According to r²SCAN, the (10-11) CaMg2N2 surface (P-3m1) (top layer Mg, then N, from the bulk band edges) has an EA of 0.4 eV.
At the r²SCAN level, Ru2O5 (C2/c) shows a volume per atom of 11 Å³ per atom.
According to r²SCAN, the (100) Sr2CaMg surface (P4mm) (top layer SrCa, then SrMg) has a vacuum work function of 2.7 eV.
According to r²SCAN, a randomly mixed alloy of AlNb0.5Ta0.5O4 (C2/m) has a volume per atom of 12 Å³ per atom.
At the r2SCAN with HSE06 band edges level, a Rb-site vacancy (V_Rb) in RbBaScSi3O9 (P21/c) (at the chemical potential limit most favorable to the defect) (remark: further charges may be stable) shows a formation energy with the Fermi level at midgap of 0.03 eV.
At the r²SCAN level, the (11-1) LuYO3 surface (C2) (top layer O, then YO, O and 2 Y, from the bulk band edges) shows an EA of 0.6 eV.
According to r2SCAN with HSE06 band edges, a S dopant on an O site (S_O) in Ga2O3 (Pbcn) (8d (0.15, 0.39, 0.4), at the defect's most favourable chemical potentials) (remark: further charges may be stable) has a formation energy with the Fermi level at midgap of 2.66 eV.
At the r2SCAN with HSE06 band edges level, a N dopant on an O site (N_O) in BaAu2O4 (I41/a) shows an emission FWHM at 300 K for hole capture in charge state -1 of 0.32 eV.
According to HSE, the (100) calcium ferrite-type CaAl2O4 surface (Pnma) (top layer Ca, then O, from the bulk band edges) has an IP of 5.7 eV.
At the r2SCAN with HSE06 band edges level, Te on Pb's site in PbTeO3 (P41) (in the growth that favours it most) shows a ΔE_f(q = +2) with the Fermi energy at the VBM of -2.90 eV, a ΔE_f(q = +1) with the Fermi energy at the VBM of -0.38 eV, a ΔE_f(q = 0) with the Fermi energy at the VBM of 2.13 eV, a ΔE_f(q = -1) with the Fermi energy at the VBM of 5.06 eV and a ΔE_f(q = -2) with the Fermi energy at the VBM of 7.51 eV.
At the r2SCAN with HSE06 band edges level, a H interstitial defect (H_i) in LiN3 (C2/m) (at the chemical potential limit most favorable to the defect) shows a ΔE_f(q = +1) with the Fermi energy at the VBM of -0.11 eV, a ΔE_f(q = 0) with the Fermi energy at the VBM of 1.97 eV and a ΔE_f(q = -1) with the Fermi energy at the VBM of 5.00 eV.
At the r²SCAN level, the (112) Ca2AuGa7 surface (P4mm) (top layer 2 Ga, then Ca2Ga4 and, on the other side, top layer AuGa, then Ca2Ga4) shows a surface energy averaged over both terminations of 0.77 J/m2 and an average tensile surface stress (τ_11 + τ_22)/2 of 1.7 N/m.
According to r²SCAN, the (010) CaInAlS4 surface (Cmcm) (top layer 2 S, then InAl, from the bulk band edges) has an IP of 7.0 eV.
At the r²SCAN level, a neutral As-site vacancy (V_As) in TbAgAs2 (Pnma) (4c site (0.0, 0.25, 0.71), under As-rich conditions) shows an unrelaxed defect formation energy of 1.31 eV and a net magnetic moment change without the 4f contribution of 0.0 μB.
According to r2SCAN with HSE06 band edges, an Al dopant on a Sc site (Al_Sc) in monoclinic Sc2O3 (Wyckoff position 4i (0.47, 0, 0.18)) has a (+1/0) defect level above the top of the valence band of 0.67 eV and a (+1/0) defect level below the bottom of the conduction band of 4.56 eV.
At the HSE level, a Li-site vacancy (V_Li) in Li8N2Se (I41md) (position 4a, x/a = 0, y/b = 0, z/c = 0.42) (remark: further charges may be stable) shows a (0/-1) defect level above the top of the valence band of 0.58 eV and a (0/-1) defect level below the bottom of the conduction band of 2.42 eV.
According to DD-RSH-CAM, a Li dopant on a Mg site (Li_Mg) in Ca2MgAs2 (Cmc21) has a (0/-1) defect level above the top of the valence band of 0.04 eV and a (0/-1) defect level below the bottom of the conduction band of 2.05 eV.
According to HSE, a B–Al defect pair (B_N–Al_B) in h-BN has a pair binding energy for Al_B^0 + B_N^0 → (Al_B-B_N)^0 (positive means attraction) of 0.71 eV, a pair binding energy for Al_B^0 + B_N^-1 → (Al_B-B_N)^-1 (positive means attraction) of 0.62 eV and a pair binding energy for Al_B^0 + B_N^-2 → (Al_B-B_N)^-2 (positive means attraction) of 0.54 eV.
At the r²SCAN level, the (211) anti-bixbyite Ca3N2 surface (top layer half a layer of Ca2N2, then CaN, from the bulk band edges) shows an EA of 1.6 eV.
According to DD-RSH-CAM, a P dopant on a Si site (P_Si) in Ca2SiSe4 (Pnma) has a (+1/0) defect level above the top of the valence band of 2.71 eV, a (+1/0) defect level below the bottom of the conduction band of 1.50 eV, a (0/-1) defect level above the top of the valence band of 2.92 eV and a (0/-1) defect level below the bottom of the conduction band of 1.29 eV.
At the r2SCAN+U level, the (011) BaNd2CoO5 surface (Immm) (top layer half a layer of Ba, then O) shows a γ_surf of 1.1 J/m2.
According to HSE, a Mg-site vacancy (V_Mg) in periclase (MgO) has a (+2/-1) defect level above the top of the valence band of 0.52 eV, a (+2/-1) defect level below the bottom of the conduction band of 6.03 eV, a (-1/-2) defect level above the top of the valence band of 1.09 eV and a (-1/-2) defect level below the bottom of the conduction band of 5.45 eV.
According to r2SCAN with HSE06 band edges, a Br-for-As substitution in zincblende GaAs (F4̄3m) (remark: further charges may be stable) has a number of unpaired electrons in the +2 charge state of 0.00 and a number of unpaired electrons in the +1 charge state of 1.
According to r²SCAN, the (100) surface of MgIn8 (I4/mmm) (ending in 3 In over MgIn2) has a vacuum work function of 4.0 eV.